Computed values

[r²SCAN] nitrogen incorporated in place of oxygen in a low-density amorphous InGaZnO4 network (mass density 5.24 g/cm³), at an O site originally bonded to Zn at 1.99 Å, Zn at 2.00 Å, In at 2.05 Å, In at 2.16 Å (remark: a learned potential made the glass; not checked against measurements, and a related check on crystals missed; a single hole may be bound too weakly; one site in one model): donor ionization energy (0/+1) = 0.91 eV, (-1/0) level's depth below the conduction band minimum = 0.55 eV, (0/+1) level relative to the valence band maximum = 0.36 eV, acceptor ionization energy (-1/0) = 0.72 eV